- H₂Se on the 2×1 reconstructed Si(100) surface terminated by one Cl per dimer atom, coverage 0.85 × 10¹⁴ cm⁻², molecular state: r²SCAN+rVV10 (remark: not checked against measurements) electronic adsorption energy ΔE_ads, exothermic negative -0.17 eV
- PMe3 adsorbed on α-cristobalite SiO2(101) with 4.9 single silanols per nm², coverage 0.61 per nm², intact: HSE06-D3//r²SCAN+rVV10 (remark: the same calculation in r2SCAN+rVV10 missed its lab check) electronic adsorption energy ΔE_ads, exothermic negative -0.78 eV
- H2 adsorbed on Ru(0001) precovered with 7.9 O per nm², 1.02 nm² cell: r²SCAN+rVV10//rev-vdW-DF2 (remark: the same calculation in rev-vdW-DF2 missed its lab check on clean surfaces) adsorbate binding energy (negative = attractive) -0.45 eV
- Al/Ni-terminated NiAl(110) with adsorbed AlH₂(CH₃): RPBE//rev-vdW-DF2 (remark: the same calculation in rev-vdW-DF2 missed its lab check) adsorbate binding energy (negative = attractive) -1.59 eV, energy of formation from Al(s), CH₄(g) and H₂(g) -0.04 eV
- SiMe3Cl adsorbed on bare wurtzite ZnO(10-10), coverage 0.75 × 10¹⁴ cm⁻², molecular state: rev-vdW-DF2//r²SCAN+rVV10 (remark: not checked against measurements; at best metastable, as a reacted form is lower in r2SCAN+rVV10) electronic adsorption energy ΔE_ads, exothermic negative -0.76 eV
- N₂H₄ on Mo(110) with 8.0 preadsorbed O atoms per nm², surface cell area 1.12 nm²: rev-vdW-DF2 (remark: this method missed its lab check on clean surfaces) adsorbate binding energy (negative = attractive) -1.75 eV, adsorption energy relative to that on the clean surface (positive = destabilized) -0.02 eV
- AlCl₃ precursor or reactant on an unpassivated monoclinic HfO₂(1̄11) surface, coverage 0.76 × 10¹⁴ cm⁻², molecular state: RPBE-D3//r²SCAN+rVV10 (remark: not checked against measurements; counts from the monomer, though the vapour can be largely dimers) electronic adsorption energy ΔE_ads, exothermic negative -2.93 eV
- HfBr₄ on 2×1-reconstructed Si₀.₅Ge₀.₅(100) with both atoms of each dimer capped by one H, coverage 0.82 × 10¹⁴ cm⁻², molecular state: ωB97M-V//r²SCAN+rVV10 (remark: not checked against measurements; one random arrangement of the alloy) electronic adsorption energy ΔE_ads, exothermic negative -0.65 eV
- atomic F adsorbed on GaN(10-10), with one F on each top Ga and one H on each top N, adsorbate density 1.01 nm^-2: r²SCAN+rVV10 (remark: not checked against measurements; the program warned about an electronic state; a self-trapped state could be lower; the gap nearly closes, so it's sensitive to the cell and method) electronic adsorption energy ΔE_ads, exothermic negative -1.58 eV, adsorption energy per half F₂ molecule consumed, free F₂ as reference -0.72 eV
- adsorbed CO₂ on bare Rh(111), coverage 1.01 × 10¹⁴ cm⁻², molecular state: r²SCAN+rVV10 (remark: this method missed its lab check) electronic adsorption energy ΔE_ads, exothermic negative -0.33 eV
- SiH₂Cl₂ on the bare (101) surface of anatase TiO₂, coverage 0.86 × 10¹⁴ cm⁻², molecular state: ωB97M-V//r²SCAN+rVV10 (remark: not checked against measurements; at best metastable, as a reacted form is lower in r2SCAN+rVV10) electronic adsorption energy ΔE_ads, exothermic negative -0.79 eV
- AlCl₃ adsorbed on the Al-terminated θ-CuAl₂(001) surface: RPBE//rev-vdW-DF2 (remark: the same calculation in rev-vdW-DF2 missed its lab check) adsorbate binding energy (negative = attractive) -1.13 eV, energy of formation from Al(s), HCl(g) and H₂(g) -4.02 eV
- acetylacetone (enol) adsorbed on bare Ge(100), with buckled dimers (p(2×2)), coverage 0.78 per nm², intact: rev-vdW-DF2//r²SCAN+rVV10 (remark: the same calculation in r2SCAN+rVV10 missed its lab check) electronic adsorption energy ΔE_ads, exothermic negative -0.85 eV
- ZrCp(NMe2)3 adsorbed on bare TiN(100), coverage 0.86 × 10¹⁴ cm⁻², molecular state: r²SCAN+rVV10 (remark: this method missed its lab check) electronic adsorption energy ΔE_ads, exothermic negative -2.44 eV
- iPrOH adsorbed on amorphous Al2O3 with 7.2 F per nm², coverage 0.90 × 10¹⁴ cm⁻², molecular state: HSE06-D3//r²SCAN+rVV10 (remark: not checked against measurements; one small patch, and a learned potential made the glass; the surface is metastable, as it has a lower form) electronic adsorption energy ΔE_ads, exothermic negative -1.70 eV
- NH₂ precursor or reactant on an unpassivated monoclinic ZrO₂(1̄11) surface, coverage 0.75 × 10¹⁴ cm⁻², molecular state: ωB97M-V//r²SCAN+rVV10 (remark: not checked against measurements) electronic adsorption energy ΔE_ads, exothermic negative -1.18 eV
- CO on Si-terminated C54 TiSi₂(111) with 13.2 preadsorbed Si atoms per nm², surface cell area 1.36 nm²: r²SCAN+rVV10//rev-vdW-DF2 (remark: the same calculation in rev-vdW-DF2 missed its lab check on clean surfaces; the surface itself rearranges; the search may have missed a lower arrangement of the layer) adsorbate binding energy (negative = attractive) -0.87 eV, adsorption energy relative to that on the clean surface (positive = destabilized) 0.50 eV
- aniline/Cu(100) adsorption system with a clean substrate surface, coverage 0.99 × 10¹⁴ cm⁻², molecular state: r²SCAN+rVV10 (remark: this method missed its lab check) electronic adsorption energy ΔE_ads, exothermic negative -1.42 eV
- NH3 adsorbed on bare β-Si3N4(10-10), coverage 0.76 per nm², intact: rev-vdW-DF2//r²SCAN+rVV10 (remark: not checked against measurements) electronic adsorption energy ΔE_ads, exothermic negative -2.04 eV
- AlCl3 adsorbed on bare GaSb(110), coverage 0.63 per nm², intact: rev-vdW-DF2//r²SCAN+rVV10 (remark: the same calculation in r2SCAN+rVV10 missed its lab check; counts from the monomer, though the vapour can be largely dimers) electronic adsorption energy ΔE_ads, exothermic negative -1.60 eV
- SiH₂I₂ on the silicon-terminated IrSi(011) surface, Miller index referred to axes b < a < c: r²SCAN+rVV10//rev-vdW-DF2 (remark: the same calculation in rev-vdW-DF2 missed its lab check; some starts fell apart, so it may be short-lived) adsorbate binding energy (negative = attractive) -0.85 eV, ΔE_form with HI, SiH₄ and H₂ gases as the energy reference -2.25 eV
- RuO₄/fluorinated β-Ga₂O₃(010) (F_t 2.9 nm⁻², F_br 8.7 nm⁻²), coverage 0.73 × 10¹⁴ cm⁻², molecular state: ωB97M-V//r²SCAN+rVV10 (remark: not checked against measurements; the surface is metastable, as it has a lower form) electronic adsorption energy ΔE_ads, exothermic negative -1.06 eV
- Si-terminated hexagonal MoSi₂(101̄1) with adsorbed (CH₃)₃CNH₂: rev-vdW-DF2 (remark: this method missed its lab check) adsorbate binding energy (negative = attractive) -1.24 eV, ΔE_form with CH₄, NH₃ and H₂ gases as the energy reference 1.36 eV
- SiF2 adsorbed on Ir(211): rev-vdW-DF2 (remark: this method missed its lab check) adsorbate binding energy (negative = attractive) -3.37 eV, ΔE_form with HF, SiH₄ and H₂ gases as the energy reference -4.46 eV